formula, symmetry, functional, remark, lowest optical phonon at the zone centre (negative if imaginary) [cm⁻¹]
Pt3In2Sb, Cmcm, PBEsol, -, 64.51
Zr2BTe, P63/mmc, PET-MAD-S 1.6 (machine-learned potential), -, 88.38
Ni₃Cu₂Al₅, "Cmmm, #65", PET-OMat-S (machine-learned potential), -, 47.67
Ti₄WCo₃, "P4/mmm, #123", EAM (force field), -, 82.20
SrAu₆Si, "R3̄m, #166", MACE-MPA-0 (machine-learned potential), -, 33.71
HfZr₃VN₅, "I4mm, #107", PBEsol, not the ground state, 99.58
ZrSnSe4, Cmc21, PET-MAD-S 1.6+D3(BJ) (machine-learned potential), -, 30.09
RuPtNi₂Al₂, "P4mm, #99", PET-OMat-S (machine-learned potential), -, 103.8
Ga₄Al₂AsSb₅, "C2, #5", PET-OMAD-S (machine-learned potential), -, 54.35
K2MgH3F, Immm, PBEsol, -, 109.1
ScZrGe₄, "Amm2, #38", PET-MAD-S 1.6 (machine-learned potential), -, 95.70
Sc₂MoSi₂, "P4/mbm, #127", SevenNet-0 (machine-learned potential), -, 87.90
Cr₂Fe, "Fmmm, #69", SevenNet-0 (machine-learned potential), -, 99.39
Sc2NiAl4Si2, I4/mmm, PBEsol, -, 113.1
BaIr₄Si₄, "I4/m, #87", SevenNet-l3i5 (machine-learned potential), -, 68.54
CdInSbSe, "R3m, #160", PET-OMat-S (machine-learned potential), -, 33.14